Task: estimate the HSE06 result for the (1 0 -2) CuAuSeS3 surface (P21/m) (terminated by a half-occupied layer of Se2S4 over S, from the bulk band edges).
Answer: electron affinity 5.1 eV

Q: What does r2SCAN+U give for a chemically disordered alloy of NixCo1−xTa2O6 (x = 0.75) (P42/mnm)?
A: The mean nearest neighbour distances (Ni–O) is 2.09 Å and the mean nearest neighbour distances (Co–O) is 2.11 Å.

Task: estimate the r2SCAN with HSE06 band edges result for phosphorus incorporated on the carbon sublattice (P_C) in B4C (Cm) (Wyck. 2a, frac. coords. 0.2 0 0.99).
Answer: transition level above valence band (+1/-1) 3.08 eV and transition level below conduction band (+1/-1) 0.72 eV

Task: estimate the r²SCAN result for the (111) surface of BiInO3 (C2/c) (ending in half a plane of O over Bi).
Answer: filled surface states above valence top 0.20 eV, empty surface states below conduction bottom 0.46 eV and tensile surface stress averaged over directions 0.8 N/m